| compound | space group | method | result |
|---|---|---|---|
| K2TlCrCl8 | P2/m | r2SCAN+U+rVV10 | effective density of valence states at 300 K 3.9e+20 per cm³; distance to the next valence band of its spin 0.09 eV; distance to the valence top of the other spin 0.28 eV |
| NaEu(SeO4)2 | No. 2 | DFT-r2SCAN | effective density of valence states at 300 K 7.7e+20 per cm³; distance to the next valence band of its spin 0.00 eV; distance to the valence top of the other spin 0.06 eV |
| Li2NpPuBr8 | P-1 | r2SCAN+rVV10 | effective density of valence states at 300 K 3.1e+20 per cm³; distance to the next valence band of its spin 0.05 eV; distance to the valence top of the other spin 1.74 eV |
| HgPuO4 | No. 14 | DFT-r2SCAN | effective density of valence states at 300 K 2.3e+20 per cm³; distance to the next valence band of its spin 0.00 eV; distance to the valence top of the other spin 0.47 eV |
| Ce4O4Br3Cl | Amm2 | r2SCAN+rVV10 | effective density of valence states at 300 K 8.2e+20 per cm³; distance to the next valence band of its spin 0.02 eV |
| Ho7FeI12 | No. 148 | r2SCAN+rVV10 | effective density of valence states at 300 K 8.5e+19 per cm³; distance to the next valence band of its spin 0.05 eV; distance to the valence top of the other spin 0.12 eV |
| Fe3CrSn2(PO4)6 | No. 146 | r2SCAN+U | effective density of valence states at 300 K 3.7e+20 per cm³; distance to the next valence band of its spin 0.79 eV; distance to the valence top of the other spin 0.06 eV |
| Eu(ClO4)3 | P63/m | DFT-r2SCAN | effective density of valence states at 300 K 9.9e+20 per cm³; distance to the next valence band of its spin 0.00 eV; distance to the valence top of the other spin 0.06 eV |